According to DFT (PBE), ordered RbCl0.8I0.2 (P4/mmm, tetragonal) (pressure: 0.5 GPa) has a relative volume change of -3.954 %.

According to DFT (r2SCAN), NaGaSiO4 (I212121) (at 3 GPa) has a V/N of 11.2 Å^3/atom.

At the DFT (PBEsol) level, TlCu2Br3 (Cmcm, orthorhombic) (lattice fixed to that of CsCu2Br3) shows a directional harmonic mean hole mass ⟨1/mh*⟩⁻¹ of 2.181 m_e.

According to PET-OMat-S (machine-learned potential), hexagonal trisodium antimonide (lattice fixed to that of Na3Bi) has a lowest optical phonon frequency at Γ (imaginary shown as negative) of 39.57 cm-1.

According to DFT (PBE), a 2D sheet of NiO8Cl2 has a magnetic moment per atom of 0.18 Bohr magnetons per atom.

At the DFT (PBEsol) level, Ti2V3MoN6 (P3m1, trigonal) (remark: doubtful: it includes the strain energy of another functional's geometry) shows a formation enthalpy of -1.29 eV per atom.

At the PBE+D3(BJ) level, ordered AlSe0.5S0.5 (P3m1, trigonal) (lattice fixed to that of Ga2SeS) shows an avg. NN distance rNN of 2.394 Å and a mean Al-site bond distance (CN = 4) of 2.435 Å.

According to MS2, TiFe2Co2Ni7 (P-4m2) has a magnetic moment per atom of 1.06 Bohr magnetons per atom.

According to DFT (PBEsol), MoGeSi (I4mm, tetragonal) has a V/N of 14.1 Å^3/atom.

According to DFT (PBE), KTlI2 (P-3m1, trigonal) has a bulk modulus B of 12 GPa.

According to DFT-LDA, Sc5BN6 (P3m1, trigonal) (remark: doubtful) has a directional harmonic mean hole mass ⟨1/mh*⟩⁻¹ of 2.840 m_e.

At the DFT (PBE) level, ZrSnH4 (R-3m, rhombohedral) shows a V/N of 9.7 Å^3/atom.